Computed values

HSE run on 4H-SiC in P63mc, interstitial H, 4H polytype, charge -1 finished: smallest eigenvalue of the on-site force-constant matrix of H = 7.7 eV/Å², middle eigenvalue of the on-site force-constant matrix of H = 7.7 eV/Å², maximum principal value of the onsite force-constant tensor Φii of the hydrogen atom = 8.1 eV/Å²